crystal & space group & functional & remark & mixing enthalpy with respect to Pmm2 MgGeZn₂O₄ and Pmm2 MgGeZn₂S₄ [meV atom⁻¹] \\
\hline
MgGeZn2SO3 & Pmm2 & r²SCAN & doubtful: the cell and its end members may not have kept one structure & 32.23 \\